Calculated properties

rearranged form of amorphous SiO2 with F, one impact of a neutral 35 eV Ar atom, incident along the normal, aimed at a point 0.1 Å from the middle of the widest gap between the top atoms, on a line that passes 1.84 Å from F 0.5 Å below the top and 1.56 Å from O 1.2 Å below the top, slab at 0 K, depths below the host's highest atom, negative above it by r2SCAN molecular dynamics (remark: one trajectory, not a mean; a learned potential made the glass) => depth of the incident particle at 411.3 fs -1.62 Å